First-principles data

Calculations on neutral V_Ca in CaF2 (calcium difluoride) (space group Pnma) (simulation box of 24 atoms) with PW91 yield a total spin moment ms of the cell of 2 μB and a maximum local spin moment of 0.339 μB.

With PW91, we obtain for neutral F_i in cotunnite-type calcium dihydride (simulation box of 24 atoms) (remark: doubtful) a total spin moment ms of the cell of 1 μB and a maximum local spin moment of 0.080 μB.